## orthorhombic KAlVF6 (Imma)
r2SCAN+U results
volume: 13.9 Å³/atom

## orthorhombic SrCe2ZnN4 (Cmcm)
r2SCAN meta-GGA results
mean Bader charge (Sr): 1.51 e
mean Bader charge (Ce): 2.00 e
mean Bader charge (Zn): 0.91 e
mean Bader charge (N): -1.61 e